First-principles data

CNZr₂ [Pmmm, No. 47], neutral carbon vacancy (V_C), biaxial ε∥ = +3% in (100) ({110} in cubic indices), 32 atoms/cell | r2SCAN+SOC | DOS near EF (about ±0.4 eV) 0.262 states/eV per atom
diamond-cubic germanium | optB86b-vdW | DOS near EF (about ±0.4 eV) 0.050 states/eV per atom | polycrystalline shear modulus in the Voigt-Reuss-Hill approximation 41.83 GPa | Hill-averaged Young's modulus 102.1 GPa | C11 102.2 GPa | C12 40.09 GPa | C44 51.06 GPa; vs expt.: shear modulus 52 GPa (300 K), Young's modulus 131.6 GPa (isotropic aggregate from single-crystal data), C11 128.5 GPa (cubic, 298 K), C12 48.23 GPa (single crystal, 298 K), C44 66.66 GPa (single crystal, 298 K)
InGaTe2 [Pm] | DFT-PBEsol | DOS near EF (about ±0.4 eV) 0.408 states/eV per atom
titanium diantimonide (TiSb₂) [I4/mcm, No. 140], tin-for-antimony substitution (Sn_Sb), sublattice concentration 1/16 | DFT-PBEsol (remark: doubtful: the average over energy may be far from the value at the Fermi level itself, and can even change the other way) | DOS near EF (about ±0.4 eV) 0.439 states/eV per atom
MoTe₄W [Pmn2₁, No. 31] | DFT-PBE | DOS near EF (about ±0.4 eV) 0.330 states/eV per atom
CN₂Nb₆ [P-3m1, No. 164], neutral carbon vacancy (V_C), 36-atom supercell | DFT-r2SCAN | DOS near EF (about ±0.4 eV) 0.491 states/eV per atom
Th2Cd [I4/mcm] | DFT-PBEsol | DOS near EF (about ±0.4 eV) 1.160 states/eV per atom
La2Pd2ZnSn [Pc], neutral Pd-on-Sn antisite, 24-atom cell | DFT-r2SCAN | DOS near EF (about ±0.4 eV) 0.604 states/eV per atom
lithium gallium telluride (LiGaTe₂) [R3m, No. 160], tin-for-gallium substitution (Sn_Ga), sublattice concentration 1/7 | DFT-PBE | DOS near EF (about ±0.4 eV) 0.145 states/eV per atom
Ba₂O₆TaTi [P4/mmm, No. 123] | MS2 | DOS near EF (about ±0.4 eV) 0.228 states/eV per atom
Hf2CO [R-3m], neutral O interstitial, 28-atom cell | AM05 | DOS near EF (about ±0.4 eV) 0.223 states/eV per atom
HfSe₂SnTe₂ [Pm, No. 6], neutral selenium vacancy (V_Se) (next to 1 Hf and 2 Sn), 24-atom supercell | r2SCAN+D3(BJ) | DOS near EF (about ±0.4 eV) 0.267 states/eV per atom
NiO₁₂Ti₃Y₄ [P-1, No. 2] | r2SCAN+rVV10 (remark: not the ground state; doubtful) | DOS near EF (about ±0.4 eV) 0.265 states/eV per atom | degree of spin polarisation around EF 21.02 %
N₃NbTa₅ [Cm, No. 8], oxygen-for-nitrogen substitution (O_N) (site 2 of 2), sublattice concentration 1/9 | DFT-PBE | DOS near EF (about ±0.4 eV) 0.417 states/eV per atom
WMo4 [C2/m], Ta substituting for Mo (next to 6 Mo and 2 W), 12.5% Ta | r2SCAN+SOC | DOS near EF (about ±0.4 eV) 0.481 states/eV per atom
HfTaSi [Fmmm], Nb substituting for Ta, 25% Nb | DFT-r2SCAN | DOS near EF (about ±0.4 eV) 0.500 states/eV per atom